formula & case & method & crystal volume per cation-sublattice site [Å3] & mean polar displacement of the anions from their fluorite sites [Å] & mean biaxial stress (tension positive) [GPa] \\
\hline
polar orthorhombic (Pca21) Hf0.5Zr0.5O2 with Y on 6.25% of the cation sites and compensating vacancies on 1.56% of the O sites & (001) film at -1% biaxial strain, one quasi-random Hf15Zr15Y2O63 cell & r²SCAN+rVV10 & 33.41 & 0.278 & -4.7 \\